Formula; Space group; System; Functional; V/N [Å3/atom]
ScGa2AlN4; P3m1; +3.6% biaxial strain in the (0001) plane; DFT-PBE; 12.7